Simulation summary

Q: What does revPBE give for FeNi8Pt7 (#69) (remark: doubtful: it includes the strain energy of another functional's geometry)?
A: The formation energy is -0.1 eV per atom.

Q: What does PBE give for 1144-type As4CaFe4Rb?
A: The formation energy is -0.4 eV per atom.

Q: What does PET-OMAD-S (machine-learned potential) give for tungsten mononitride (#12) (remark: doubtful)?
A: The formation energy is -0.3 eV per atom.
Experiment gives WN (phase not stated) a formation enthalpy of -24 kJ/mol.

Q: What does rSCAN give for AuCd4CuSn4 (#5) (remark: doubtful: it includes the strain energy of another functional's geometry)?
A: The formation energy is 0.1 eV per atom.